Cl adatom on Si-terminated CoSi₂(111) by rev-vdW-DF2 → closest Cl(ads)–Si(surf) contact 2.21 Å, closest Cl(ads)–Co(surf) contact 2.42 Å